crystal; space group; functional; result
orthorhombic TlMgAsO4·6H2O; Pmn2_1; r²SCAN+rVV10; "4s orbital population per As atom (occupied states) 0.5; mean energy of the filled arsenic 4s states measured from the valence band edge -7.92 eV; 4p orbital population per As atom (occupied states) 1.2; mean energy of the filled arsenic 4p states measured from the valence band edge -3.88 eV; 2p orbital population per O atom (occupied states) 5.0; mean energy of the filled oxygen 2p states measured from the valence band edge -2.88 eV"
tetragonal AlGaIrCo; P4mm; r2SCAN; "real part ε_1 of the complex permittivity for 633 nm light 1.9; imaginary dielectric function ε_2(633 nm) 15"
tetragonal Au3GeSb2; I4/mmm; r2SCAN; "closest Au–Sb contact distance 2.72 Å; closest Au–Ge contact distance 2.80 Å"
Mg4HfIn7; P-3m1; r2SCAN; ΔE_f -0.09 eV/atom